r2SCAN ΔSCF on r2SCAN+rVV10 geometries run on pristine (-111) facet of m-HfO2, Br atom (bonded to O of the surface) of reacted Br2 (split into Br (on Hf) and Br (on O)), coverage 0.76 per nm² (remark: its lab check passed, but had no case like this; other products may be lower; less sure, as electrons probably drifted into a level that the hole pulls down) finished: Br 3d5/2 binding energy (referenced to the vacuum level of the adsorbate-free surface, calibrated to one measured line) = 75.97 eV
PBEsol ΔSCF on r2SCAN+rVV10 geometries run on hydroxylated α-Al2O3(0001) surface with 15.3 bridging OH groups per nm², Br atom (in AlBr2; bonded to Al; accepting an H bond from O; one of 2 alike) of the adsorbed product of the step O-H* + AlBr3 → O-AlBr2* + HBr, coverage 0.73 per nm² (remark: its lab check passed, but had no case like this; the product may have lower forms) finished: Br 3d5/2 binding energy (referenced to the vacuum level of the adsorbate-free surface, calibrated to one measured line) = 72.64 eV
r2SCAN ΔSCF on r2SCAN+rVV10 geometries run on (101) surface of α-cristobalite SiO2 with NH2 at a coverage of 4.9 nm⁻², Br atom (no bond to the surface; accepting 2 H bonds from N) of reacted HBr (split into Br (with no bond to the surface) and H (on N)), coverage 0.61 per nm² (remark: its lab check passed, but had no case like this; one of several forms of this termination; the surface is metastable, as it has a lower form; other products may be lower) finished: Br 3d5/2 binding energy (referenced to the vacuum level of the adsorbate-free surface, calibrated to one measured line) = 71.44 eV
r2SCAN ΔSCF on r2SCAN+rVV10 geometries run on bare NiSi(010), in the setting Pnma, whose b is the shortest axis, Br atom (bonded to Si of the surface) of reacted TiBr4 (split into Br3Ti (on Ni and Si) and Br (on Si)), coverage 0.89 per nm² (remark: its lab check passed, but had no case like this; the thin slab distorts; the surface is metastable, as it has a lower form; other products may be lower) finished: Br 3d5/2 core-level binding energy (CLBE, Fermi-level reference, aligned to one measured peak) = 68.85 eV
HSE06 ΔSCF on r2SCAN+rVV10 geometries run on OH-terminated m-ZrO2(-111) (4.5 bridging OH nm⁻²), Br atom (in Br3Zr; bonded to Zr, and to Zr of the surface; accepting an H bond from O) of the adsorbed product of the step O-H* + ZrBr4 → O-ZrBr3* + HBr, coverage 0.75 per nm² (remark: its lab check passed, but had no case like this; the product may have lower forms) finished: Br 3d5/2 binding energy (referenced to the vacuum level of the adsorbate-free surface, calibrated to one measured line) = 73.63 eV